O vacancy with 2 added F atoms near the amorphous Al₂O₃/amorphous InGaZn₄O₇ interface, at a depth of 0.1 Å in amorphous Al₂O₃ from interface 1 by HISS (remark: one site in one model; not checked against measurements) => binding energy (positive if bound) relative to 2 free F atoms (charge 0 before and after) 11.40 eV, binding energy (positive if bound) relative to 2 free F atoms (Fermi level at the CBM of amorphous InGaZn4O7) 11.40 eV
amorphous In-Ga-Zn oxide (In:Ga:Zn = 1:1:2), O atom (bonded to 2 Ga and 2 Zn; 2.89 Å from the defect) at interstitial H (charge -1; as H on metal; nearest metals Zn at 1.7 Å, In at 1.9 Å, Zn at 3.2 Å, Ga at 3.3 Å and Ga at 3.3 Å) by r²SCAN (remark: such values missed their lab check; a learned potential made the glass; usually not the lowest form at this charge) => quadrupole coupling C_Q of ¹⁷O 3.37 MHz, field-gradient asymmetry η 0.74
amorphous InGaZnO₄ quenched at 3 K/ps, Ga atom (bonded to 4 O; 3.98 Å from the defect) at an O vacancy (charge 0; the missing O was bonded to 2 Ga and 1 Zn; nearest metals Ga at 1.4 Å, Zn at 1.4 Å, Ga at 2.1 Å, Zn at 3.5 Å and Zn at 3.6 Å) by r²SCAN (remark: not checked against measurements; a learned potential made the glass; with the core hole its sign may differ) => initial-state Ga 1s binding-energy shift (relative to its element's mean in the defect-free film) -0.11 eV, initial-state Ga 1s binding-energy shift (relative to the same atom without the defect) 0.01 eV
junction of two fcc Cu(001) electrodes with 7 O atoms per nm² between them, bottom-to-top order, close-packed directions parallel by LAK + Landauer transport (remark: the same calculation in r2SCAN missed its lab check on sharp joins of pure metals; an idealized interface) => specific resistance 0.904 fΩ m², mean electron reflection probability 50.0 %, Landauer conductance per area 0.5537 ×10¹⁵ S/m²
Y-substituted polar orthorhombic ZrO₂ with Y on 6.25% of cation sites and 1.56% of the O sites vacant to compensate it, (001) epitaxial film, biaxial strain of -3%, alloy modelled by one Zr₃₀Y₂O₆₃ SQS, spatially uniform switching via a tetragonal structure by r²SCAN (remark: not checked against measurements) => switching barrier 34.9 meV per formula unit, energy of the reversed state relative to the start, with the dopants left in place 17.8 meV per formula unit, spontaneous polarization (half the charge switched along c) 55.5 μC/cm²
RuH₂(PF₃)₂_ads → RuH(PF₃)₂_ads + H_ads step on the Ru/Si-terminated surface of CsCl-type RuSi(110) by harmonic transition-state theory on RPBE//rev-vdW-DF2 => log10 of the forward rate constant in s⁻¹ (200 °C) 8.8, log10 of the forward rate constant in s⁻¹ (300 °C) 9.5, log10 of the forward rate constant in s⁻¹ (400 °C) 10.0, log10 of the backward rate constant in s⁻¹ (300 °C, per site at unit coverages) 10.9
binding of the C₃H₃N₂⁻ anion to [Pt(H₂O)₄]²⁺ yielding [Pt(C₃H₄N₂)(OH)(H₂O)₂]⁺ + H₂O in water, ligand, in any protonation state: imidazole by ωB97M-V/C-PCM//B3LYP-D4 with no outer waters (remark: the same calculation in ωB97M-V/SMD missed its lab check) => log10 of the binding constant at 25 °C 42.4
Si₂₈B₂₄N₅₄C₈H₁₀ model of amorphous SiBCN with 8 at.% hydrogen, reaction B-C + NH3 → B-NH2 + H-C of one molecule with one B-C bond, one representative bond, d(B–C) = 1.62 Å, attacked B bound to 2 N + 1 C, leaving C to 3 B + 1 Si, angles to the bond at C = 104°, 113°, 133° by r2SCAN+rVV10 (remark: barely checked against measurements; the glass is a bond-switching model; other bonds change too; this glass's gap and easiest reactions may be those of defects; probably about 0.2 eV too low, to judge by coupled cluster on molecules; includes the molecule's move from another atom, where it may react more easily) => activation barrier (from the molecule's lowest state beside the bond) 2.91 eV
amorphous gallium-zinc oxide (2:1 Ga:Zn), O atom (bonded to 3 Ga; 3.96 Å from the defect) at an O vacancy holding one H (charge +1; as H on metal; the missing O was bonded to 3 Ga; nearest metals Ga at 1.8 Å, Ga at 2.0 Å, Ga at 2.3 Å, Zn at 3.2 Å and Ga at 3.3 Å) by HSE06 on r2SCAN geometries (remark: such values missed their lab check; a learned potential made the glass) => quadrupole coupling C_Q of ¹⁷O 6.12 MHz
CF2 adsorbed on bare Si(100), with buckled dimers (p(2×2)), coverage 0.85 per nm², intact by r2SCAN+rVV10 => net Bader charge on the adsorbate -1.26 e, vacuum level shift on adsorption 0.18 eV
gaseous InMe2(SMe), name: (methanethiolato)dimethylindium by B2GP-PLYP-D3(BJ)//ωB97X-D3(BJ) (remark: not checked against measurements) => vertical ionization energy 8.50 eV, adiabatic ionization energy 7.97 eV, adiabatic electron affinity 0.52 eV, anion vertical detachment energy 1.34 eV
first transition state in the aqueous cleavage of the Si-O bond of Si(OH)2-O in the ring Si(OH)2O(SiH2O)4 (a cluster model of SiO2) by water (helped by H3PO4), 3 further explicit waters, etchant at 1 mol/L, associative path; at this point: Si-O forms by ωB97M-V/SMD//B3LYP-D4 => Si-O Wiberg bond order (bond to the leaving group) 0.70, intrinsic atomic orbital charge on the central Si 1.91 e, intrinsic atomic orbital charge on the leaving O -1.01 e, Si-O Wiberg bond order (forming bond) 0.18
SiO₂(101) surface (α-cristobalite) bearing 4.9 OH/nm² as single silanols, reaction O-HfCl3* + OH → O-HfCl2(OH)* + Cl (ligand's substitution by a radical; following O-H* + HfCl4 → O-HfCl3* + HCl; the grafted Hf is bonded to one O and one OH of the surface), surface cell area 1.63 nm² by RPBE//r2SCAN+rVV10 (remark: not checked against measurements; a lower path may exist; the saddle may be that of another motion) => transition-state energy (relative to the separated reactants) -0.55 eV, reverse barrier (from the adsorbed products) -0.03 eV
reaction Mo(CH2CHCH2)Cp(CO)2* → Mo(CH2CHCH)Cp(CO)2* + H* on Mo(110) precovered with 1.7 CH2CHCH2 per nm², 1.75 nm² surface supercell by harmonic transition-state theory on optB88-vdW//rev-vdW-DF2 (remark: the same calculation in rev-vdW-DF2 missed its lab check on clean surfaces' barriers; may be too fast, as any rise to the separated fragments isn't counted) => log10 of the reaction probability per collision from the gas (300 °C, if the layer doesn't block it) 0.0
Al(CH₂CHCH₂)* → Al* + CH₂CHCH₂* on the Al/Rh-terminated RhAl(110) surface by harmonic transition-state theory on rev-vdW-DF2 (remark: this method missed its lab check on barriers) => log10 of the forward rate constant in s⁻¹ (200 °C) 5.1, log10 of the forward rate constant in s⁻¹ (300 °C) 6.2, log10 of the forward rate constant in s⁻¹ (400 °C) 6.9, log10 of the backward rate constant in s⁻¹ (300 °C, per site at unit coverages) 6.9
amorphous SiOCN with 11% H (modelled as Si40O40N18C10H14), reaction Si-C + H2 → Si-H + H-C of one molecule with one Si-C bond, at one 1.98 Å bond picked for a low product, with the attacked Si bonded to 3 O and 1 C, and the leaving C to 2 H and 2 Si at angles of 101°, 102° and 140° to the bond by r2SCAN+rVV10 (remark: barely checked against measurements; the glass is a bond-switching model; other bonds change too; probably about 0.2 eV too low, to judge by coupled cluster on molecules) => transition-state energy (relative to the free gas and the empty glass) 1.99 eV, activation barrier (from the molecule's lowest state beside the bond) 2.12 eV